Simulation summary

Within r2SCAN meta-GGA, Zn3As2O6 (zinc orthoarsenite) [Pbam] is found to have an elastic stiffness constant C44 of 17.7 GPa, an elastic stiffness constant C55 of 19.3 GPa and an elastic stiffness constant C66 of 25.1 GPa.